First-principles data

When the reaction [C4H10O3Si]H* + Ru(EtCp)2 → [C4H10O3Si]Ru(EtCp)* + EtCpH (Ru(EtCp)2 = bis(ethylcyclopentadienyl)ruthenium) at a full inhibitor layer of butyltrihydroxysilane (bound by Si(nBu)(OH)3 → SiC4H11O3* + ½ H2; 5.6 per nm²), less one molecule per cell, on clean TiN(100) (supercell area 1.78 nm², p_gas = 10 Pa) is calculated with transition-state theory on optB88-vdW//r²SCAN+rVV10 (remark: not checked against measurements; from a constrained structure, not a true saddle; with estimated vibrations), the Arrhenius activation energy of the reaction from the adsorbed state (250 °C) is 5.94 eV, the log10 of the rate constant of the reaction from the adsorbed state in s⁻¹ (250 °C) is -43.7 and the log10 of the reaction probability per collision (250 °C) is -54.7.
We ran DFT (r2SCAN) on an intact N2 molecule in the interstitial space of amorphous In–Ga–Zn oxide (In/Ga/Zn = 1/1/4) (charge 0, as an N2 molecule, with N bonded to Zn at 2.34 Å, and N bonded to no metal) (remark: a learned potential made the glass) and found that its N-N bond length is 1.095 Å, its highest harmonic wavenumber of the defect's atoms, with the host held is 2375 cm-1 and its mean Bader charge of that N is -0.04 e.
When a surface Hf atom (bonded to 6 O and H, and to C of the adsorbate; 1.5 Å below the adsorbate-free surface's top heavy atom) beside intact adsorbed HfCp(NMe2)3 on clean monoclinic HfO2(-111) slab (θ = 0.76 nm⁻²) is calculated with r²SCAN ΔSCF on r²SCAN+rVV10 geometries (remark: its lab check passed, but had no case like this; less sure for a transition metal in a compound), the core-level Hf 4f7/2 binding-energy shift (relative to the substrate's own line) is 0.01 eV, the initial-state part of the Hf 4f7/2 shift (relative to the substrate's own line) is 0.01 eV and the final-state (screening) part of the Hf 4f7/2 shift (relative to the substrate's own line) is 0.00 eV.
When the mean line of the regular O atoms inside the amorphous SiO2 on the channel's upper face in a stack of HfO2/nitrided SiO2 on Si(001) is calculated with HSE06 ΔSCF (remark: one small model of the interface), the core-level O 1s binding energy (from the valence band maximum of Si, calibrated to one measured line) is 531.75 eV.
We ran PBEsol on rescaled r²SCAN geometries on a self-supporting film (orientation (001), thickness 1.76 nm) of tantalum arsenide (TaAs) in I4_1md (12 atomic layers thick, inequivalent surfaces, Ta termination on top) (remark: this method missed its lab check on elements' work functions) and found that its work function (mean of the top and bottom faces) is 4.64 eV.
We ran r²SCAN+rVV10 on the reaction Cl* + H* → HCl(g) (recombinative desorption; both atoms leave one Si atom) with both atoms from the first of two neighbouring top atoms that aren't dimerised (SiH-Cl and SiH-H) on otherwise H-terminated Si(001)-(2×1) (lateral cell area of 2.36 nm²) and found that its H-Cl distance at the transition state (a bond that the reaction forms) is 1.46 Å, its Si-H distance at the transition state (a bond that the reaction breaks) is 1.79 Å, its Si-Cl distance at the transition state (a bond that the reaction breaks) is 2.88 Å and its lower bound on the transition state's imaginary frequency is 164 cm-1.
We ran PBE0-D3(BJ) on the gas-phase reaction ZrCp2Me2 + H2O → ZrCp2Me(OH) + CH4 and found that its magnitude of the transition state's imaginary frequency is 1026 cm-1, its O-H distance in the transition state (breaking bond) is 1.158 Å, its Zr-C distance in the transition state (breaking bond) is 2.610 Å, its C-H distance in the transition state (forming bond) is 1.437 Å and its Zr-O distance in the transition state (forming bond) is 2.264 Å.
When a Ga atom (bonded to 4 O; 2.96 Å from the defect) at interstitial H (charge -1; as H on metal; nearest metals Zn at 1.7 Å, Zn at 1.7 Å, Zn at 2.9 Å, Ga at 3.0 Å and Zn at 3.3 Å) in a-In–Ga–Zn–O with cation ratio In:Ga:Zn = 1:3:6 is calculated with DFT (r2SCAN) (remark: not checked against measurements; a learned potential made the glass; usually not the lowest form at this charge; includes a lasting rearrangement of the glass; without the cell's charged background, about 0.2 eV higher per unit of positive charge; with the core hole its sign may differ), the initial-state Ga 1s binding-energy shift (relative to its element's mean in the defect-free film) is 0.09 eV and the initial-state Ga 1s binding-energy shift (relative to the same atom without the defect) is 0.10 eV.
When a perovskite cell of 4 SrTiO3 units with co-substitution of 1 Ti by In and 1 O by F (lowest-energy configuration found, zero stress, space group P1, pseudocubic axes with a ≤ b ≤ c) is calculated with DFT (LDA) (remark: not checked against measurements; the cell is polar, so this may be a frozen ferroelectric's response; omits the quantum motion that keeps real SrTiO3 non-polar; includes local shifts around the defects), the ionic polarization from formal charges is 6.3 μC/cm².
When thermal-mode ALD Mo on Mo(110) (precursor: MoOF4, co-reactant: Zn(C2H5)2) (doses: 10 Pa for 2 s then 100 Pa for 10 s, with 5 s purges) is calculated with a mean-field microkinetic model on rev-vdW-DF2 (worse than guessing on published processes) (remark: this model missed its lab check; no growth of Mo, with solid C favoured; that may be false, as this functional puts deposition too far uphill), the net Mo growth per cycle (100 °C) is 0.00 atoms/nm², the net Mo growth per cycle (200 °C) is 0.00 atoms/nm², the net Mo growth per cycle (300 °C) is 0.00 atoms/nm² and the net Mo growth per cycle (400 °C) is 0.00 atoms/nm².
When an isolated system of one neutral vanadium atom and one neutral strontium atom (lowest electronic state found, relative to the separated-atom limit) is calculated with scalar-relativistic r²SCAN (remark: not checked against measurements; r2SCAN's free V atom has a configuration that isn't the lowest in CCSD(T)), the interaction energy (2.6 Å apart) is -0.609 eV.
We ran HSE06 ΔSCF on r²SCAN geometries on gallium on the zinc site (Ga_Zn) in IGZO (InGaZnO4) in P2/m (Ga and Zn ordered in rows, charge +1, atom: O with 3 Ga at 1.90 to 1.95 Å and 1 Zn at 2.42 Å, 1.9 Å from the defect) (remark: such values missed their lab check) and found that its core-level O 1s binding-energy shift (relative to the same site in the perfect crystal) is 0.83 eV and its core-level O 1s binding-energy shift (relative to the mean over O's sites in the perfect crystal) is 1.10 eV.
When a surface Al atom (bonded to 3 O, and to O of the adsorbate; 0.5 Å above the adsorbate-free surface's top heavy atom) beside reacted acetylacetone (enol) (split into C5H7O2 (on Al) and H (on O)) on clean α-Al2O3(0001) slab (θ = 0.73 nm⁻²) is calculated with PBEsol ΔSCF on r²SCAN+rVV10 geometries (remark: other products may be lower), the core-level Al 2p3/2 binding-energy shift (relative to the substrate's own line) is 0.57 eV.
We ran HSE06 ΔSCF on the mean line of the regular In atoms inside the amorphous In3GaZn2O8 in a stack of amorphous In3GaZn2O8 with an amorphous HfO2 overlayer (remark: one small model of the interface) and found that its difference of the In 3d binding energy from that of gaseous InCl3 (the solid's counted from the valence band maximum of amorphous In3GaZn2O8, and the gas's from the vacuum level) is -11.03 eV.
When dissociation of adsorbed Al(CH3)3Cl into Al(CH3)3* and Cl* on Al-terminated Al3Ta(110) is calculated with RPBE//rev-vdW-DF2 (remark: only an estimate, as no saddle converged), the activation barrier from the adsorbed reactant is 0.25 eV.
We ran ωB97M-V//r²SCAN+rVV10 on the reaction Ru(C6H6)(chd·H)* + H2 → RuH(C6H6)* + chd·H2 on methylated amorphous SiO2 (a model of SiOCH), with 2.8 Si-CH3 and 1.4 OH per nm², carrying the product of O-H* + Ru(C6H6)(chd) → O-Ru(C6H6)(chd·H)* (slab cell with a surface area of 1.45 nm²) (remark: not checked against measurements; a lower path may exist; an unconfirmed saddle; one patch of a glass that a learned potential made; the saddle may be that of another motion; the slab may have a lower form) and found that its activation barrier (from the adsorbed state) is 1.66 eV and its transition-state energy (relative to the separated reactants) is 1.57 eV.
We ran PBE0-D3(BJ) on r²SCAN+rVV10 geometries on the reaction Si-H + NH3 → Si-NH2 + H2 of one molecule with one Si-H bond in hydrogenated amorphous silicon-carbon alloy (a-SiC:H) with 42 at.% H (model composition Si40C44H60) (at one 1.48 Å bond picked as typical, with the attacked Si bonded to 1 H, 1 C and 2 Si, and the leaving H to 1 Si) (remark: the glass is a bond-switching model; a higher saddle may lie on the way) and found that its calculated gap of the cell at Γ (at the transition state) is 4.02 eV.
We ran ωB97M-V//ωB97X-D3(BJ) on H atom loss from gas-phase CF3CH2⁻ to give CF3CH⁻ (parent molecule: 2,2,2-trifluoroethyl radical) (remark: not checked against measurements) and found that its dissociation energy at 0 K is 4.25 eV.
We ran PBEsol + Boltzmann transport with a constant mean free path on La2Zn5Pb in Cmcm (r2SCAN structure, axes a < c < b) (remark: the same calculation in r2SCAN missed its lab check; so anisotropic that a polycrystal's value can lie far from the mean) and found that its apparent carrier density from the size of the mean Hall coefficient at 295 K is 4.45 ×10²² cm⁻³ and its Hall mobility at 295 K per nm of mean free path is 0.533 cm²/(V s).
When the reaction CCHCHCHC* → CCHCHCC* + H* on Al/Rh-terminated RhAl(110) is calculated with r²SCAN+rVV10//rev-vdW-DF2 (remark: not checked against measurements), the reaction energy (each species adsorbed separately) is 0.49 eV.
When an O atom (bonded to 2 In and 2 Zn; to 4 Zn without the defect; 1.55 Å from the defect) at an O vacancy holding one H (charge +1; as H on metal; the missing O was bonded to 3 In and 1 Zn; nearest metals In at 2.0 Å, In at 2.3 Å, In at 2.5 Å, Zn at 2.6 Å and Zn at 2.6 Å) in amorphous InZnO_x (In/Zn = 1/1) is calculated with HSE06 on r²SCAN geometries (remark: such values missed their lab check; a learned potential made the glass), the quadrupole coupling C_Q of ¹⁷O is -2.02 MHz.
When an O atom (bonded to 4 In; 3.02 Å from the defect) at an O vacancy holding two H (charge 0; as two H on metals; the missing O was bonded to 4 In; nearest metals In at 2.1 Å, In at 2.4 Å, In at 2.7 Å, In at 2.8 Å and In at 3.5 Å) in amorphous In2O3 is calculated with DFT (r2SCAN) (remark: such values missed their lab check; a learned potential made the glass; includes a lasting rearrangement of the glass), the quadrupole coupling C_Q of ¹⁷O is 1.75 MHz and the field-gradient asymmetry η is 0.75.
When a single W adatom at a densely packed step edge of Ag(100) is calculated with r²SCAN+rVV10 (remark: this method missed its lab check on barriers; the adatom is metastable, as it's lower once it enters or rearranges the surface), the hopping barrier on the upper terrace is 0.482 eV, the hopping barrier along the step's foot is 0.409 eV, the barrier for descending the step by a hop, from its upper edge is 0.899 eV, the Ehrlich-Schwoebel barrier by a hop (descent saddle less terrace saddle) is 0.483 eV, the barrier for descending the step by exchange, from its upper edge is 0.339 eV and the Ehrlich-Schwoebel barrier by exchange (descent saddle less terrace saddle) is -0.077 eV.
We ran rev-vdW-DF2 on the reaction Ru(EtCp)2* → Ru(EtCp)* + (EtCp)* on Ru(0001) precovered with 5.0 O per nm² (lateral cell area: 1.59 nm²) (remark: this method missed its lab check on clean surfaces' barriers; a lower path, on which other bonds change too, may exist; the path may rise further; only an estimate, as no saddle converged) and found that its activation barrier from the adsorbed reactant is 1.75 eV.
When an intermediate of the gas-phase ligand exchange AlF3 + AlH(CH3)2 → AlHF2 + Al(CH3)2F (singlet, with both the old and the new bonds) is calculated with ωB97X-D3(BJ), the Al-F distance (bond that the reaction breaks) is 1.79 Å, the Al-F Mayer bond order (bond that the reaction breaks) is 0.64, the Al-H distance (bond that the reaction breaks) is 1.81 Å, the Al-H Mayer bond order (bond that the reaction breaks) is 0.41, the Al-H distance (bond that the reaction forms) is 1.68 Å and the Al-H Mayer bond order (bond that the reaction forms) is 0.55.
We ran r²SCAN+rVV10//rev-vdW-DF2 on the step c-[CH(SiI2)CHCHCHCH](ad) → c-[CH(SiI)CHCHCHCH](ad) + I(ad) on the Si-terminated (112) facet of tetragonal-phase MoSi2 (remark: not checked against measurements; the surface itself rearranges) and found that its reaction energy (each species adsorbed separately) is -0.30 eV.
We ran RPBE on B substituting for Si at the metastable form of the coincidence interface of C54 TiSi2(001) with N-terminated wurtzite AlN(000-1) (one solute atom per 0.79 nm², matched at 4:9 surface cells, rotated by 0.1°, AlN strained by 2.5% and 1.9%, with a the shortest axis and c the longest) (remark: not checked against measurements; an idealized interface, with no sites tried inside the AlN; the clean interface may be only metastable) and found that its segregation energy from a substitutional site in bulk TiSi2 (negative if bound) (most stable site) is -1.16 eV.
When Si dangling bond back-bonded to two Si and one O near the Al2O3/Si(001) interface (0.6 Å into the silicon from its upper (001) interface with Al2O3 (interface 1)) is calculated with HISS (remark: one site in one model; the same calculation in HSE06 failed its lab check), the effective correlation energy U (charge 0) is 0.62 eV.
When an O atom (neighbours Ga at 1.87 Å (which has 4 O), Ga at 1.91 Å (4 O), Ga at 1.93 Å (5 O); 2.3 Å from the defect) at an O vacancy (charge +2; the missing O was bonded to 3 Ga; nearest metals Ga at 2.0 Å, Ga at 2.1 Å, Ga at 2.7 Å, Ga at 3.0 Å and Ga at 3.0 Å) in non-crystalline Ga2O3 is calculated with LAK ΔSCF on r²SCAN geometries (remark: not checked against measurements; a learned potential made the glass; without the cell's charged background, about 0.2 eV higher per unit of positive charge), the core-level O 1s binding-energy shift (relative to its element's mean in the defect-free film) is 0.72 eV.
When a platinum-for-hafnium substitution (Pt_Hf) in HZO (HfZrO4) in Pc (spin-polarized, total moment 1 μB at charge state +1 and 0 μB at charge state 0) is calculated with HISS (remark: such values missed their lab check), the relaxation energy (charge +1, from the geometry of charge 0) is 1.13 eV, the Huang Rhys factor (charge +1, from the geometry of charge 0) is 34, the effective phonon energy (charge +1, along the +1/0 configuration coordinate) is 28 meV, the relaxation energy (charge 0, from the geometry of charge +1) is 1.16 eV, the Huang Rhys factor (charge 0, from the geometry of charge +1) is 32 and the effective phonon energy (charge 0, along the +1/0 configuration coordinate) is 31 meV.
We ran HSE06 + Boltzmann transport with a constant relaxation time on SrAu3Al2 in Pnma (structure optimized with r2SCAN, axes chosen so that a > c > b) (remark: the same calculation in r2SCAN missed its lab check on Hall coefficients for a constant mean free path; a component's sign depends on the scattering that is assumed) and found that its ordinary weak-field Hall coefficient at 295 K (negative if electron-like) (field along a) is 1.48 ×10⁻¹⁰ m³/C, its ordinary weak-field Hall coefficient at 295 K (negative if electron-like) (field along b) is -4.49 ×10⁻¹⁰ m³/C, its ordinary weak-field Hall coefficient at 295 K (negative if electron-like) (field along c) is -2.75 ×10⁻¹⁰ m³/C and its ordinary weak-field Hall coefficient at 295 K (negative if electron-like) (averaged over directions) is -1.92 ×10⁻¹⁰ m³/C.
We ran transition-state theory with Eckart tunneling on PBE0-D3(BJ)//ωB97X-D3(BJ) on the gas-phase oxidative addition of N2H4 to PtCl2(CO) to form Pt(NH2)2Cl2(CO) (remark: the same calculation in ωB97M-V missed its lab check on rates; spin-contaminated; may be far slower at low pressure; the pair may be trapped as a complex) and found that its log10 of the rate constant in cm³ molecule⁻¹ s⁻¹ (100 °C, high-pressure limit) is -22.0, its log10 of the rate constant in cm³ molecule⁻¹ s⁻¹ (200 °C, high-pressure limit) is -20.4, its log10 of the rate constant in cm³ molecule⁻¹ s⁻¹ (300 °C, high-pressure limit) is -19.3 and its log10 of the rate constant in cm³ molecule⁻¹ s⁻¹ (400 °C, high-pressure limit) is -18.5.